DFT results

Q: What does r²SCAN shifted to the HSE06 gap give for orthorhombic CaIO2Sb (Cmcm)?
A: The optical absorption edge at 1 μm⁻¹ (direct transitions only) is 4.16 eV, the calculated offset of the absorption onset above the band gap is 0.60 eV, the optical absorption edge at 10 μm⁻¹ (direct transitions only) is 4.53 eV, the absorption coefficient at 589 nm from direct transitions is 0.00 per μm and the ideal solar cell efficiency for a 0.5 μm thick absorber with direct absorption only is 0.0 %.

Task: estimate the DFT-r2SCAN result for tetragonal Ag4Au4In (I4/mmm).
Answer: real part of the dielectric function at 633 nm -17 and imaginary relative permittivity (2nk) at 633 nm 4.2

Task: estimate the DFT-r2SCAN result for monoclinic Ce2N6Sr3U (C2/m).
Answer: formation energy from the elements -1.45 eV/atom

Q: What does DFT-r2SCAN give for orthorhombic Ag9InLa2Mg2 (C222)?
A: The intraband plasma frequency is 3.84 eV, the root mean square (RMS) electron velocity on the Fermi surface is 4.93 ×10⁵ m/s, the figure of merit ρ_0λ is 17.8 ×10⁻¹⁶ Ω m², the smallest intraband plasma frequency is 3.72 eV, the largest principal plasma frequency is 4.06 eV and the product of resistivity and electron mean free path along the most favourable axis is 15.4 ×10⁻¹⁶ Ω m².

Q: What does r²SCAN+rVV10 shifted to the HSE06 gap give for tetragonal CdSe4Tl2 (I-4)?
A: The index of refraction at 589 nm for light polarized perpendicular to the c-axis is 3.54 and the n (E ∥ c, λ = 589 nm) is 3.51.

Q: What does DFT-r2SCAN give for NbSi (Pnma)?
A: The intraband plasma frequency is 4.89 eV, the root mean square (RMS) electron velocity on the Fermi surface is 5.06 ×10⁵ m/s, the figure of merit ρ_0λ is 11.2 ×10⁻¹⁶ Ω m², the smallest intraband plasma frequency is 4.19 eV, the largest principal plasma frequency is 5.84 eV and the product of resistivity and electron mean free path along the most favourable axis is 7.58 ×10⁻¹⁶ Ω m².

Task: estimate the DFT-r2SCAN result for monoclinic MnS4Sc2 (C2/m).
Answer: magnitude of the Sc quadrupole coupling constant 1.86 MHz and highest Sc NQR frequency 0.398 MHz

Task: estimate the DFT-r2SCAN result for orthorhombic Ba2Ge5Pd3 (Ibam).
Answer: Fermi-level density of states 0.46 per eV per atom

Task: estimate the r²SCAN+rVV10 result for CsAgCaCl4 (P21/m).
Answer: DOS effective mass m_d* of the conduction band 0.48 mₑ, effective conduction band density of states (300 K) 8.3e+18 cm^-3, spacing of the two lowest CBs 1.29 eV, hole effective mass m_h* 3.2 mₑ, density-of-states mass m_d* for holes 6.9 mₑ and effective density of states for holes at T = 300 K 4.5e+20 cm^-3

Q: What does r²SCAN+rVV10 give for monoclinic HfNp2S6Tl2 (C2/m)?
A: The electron effective mass along the b axis is 0.60 mₑ, the electron m* at 3° relative to the a axis is 1.5 mₑ and the effective mass of electrons at an angle of 3° to the normal of the ab plane is 3.0 mₑ.

Task: estimate the DFT-r2SCAN result for monoclinic O5SbTa (C2/c).
Answer: average Ta Bader charge 3.07 e, average Sb Bader charge 3.20 e and average O Bader charge -1.25 e

Task: estimate the DFT-r2SCAN result for tetragonal Ag12AlZn3 (P4/mmm).
Answer: ε_2 at 0.5 eV excluding the intraband (Drude) term 103, ε_2 at 0.75 eV excluding the intraband (Drude) term 28, ε_2 at 1 eV excluding the intraband (Drude) term 12, ε_2 at 1.25 eV excluding the intraband (Drude) term 6.0, ε_2 at 1.5 eV excluding the intraband (Drude) term 3.6 and ε_2 at 2 eV excluding the intraband (Drude) term 5.8

Q: What does r²SCAN+rVV10 give for rhombohedral Cu3Te3Tl (R-3)?
A: The mean atomic volume is 25.6 Å³/atom.

Q: What does r²SCAN+rVV10 give for rhombohedral InPd3Sb8 (R-3)?
A: The average Bader volume of Pd is 19.9 Å^3, the average Bader volume of In is 21.6 Å^3 and the average Bader volume of Sb is 26.4 Å^3.

Task: estimate the DFT-HSE06 result for monoclinic InNi2S2Se (Cc).
Answer: calculated band-gap energy 1.36 eV

Q: What does DFT-r2SCAN give for orthorhombic Ga2Ir2Sr3 (Pbcm)?
A: The average Sr Bader charge is 1.28 e, the average Ir Bader charge is -1.62 e and the average Ga Bader charge is -0.31 e.